monoclinic TiV2NbO8 (space group Pm), ε_[001] = +3%, uniaxial by DFT-LDA -> net spin moment 0.2 Bohr magnetons per atom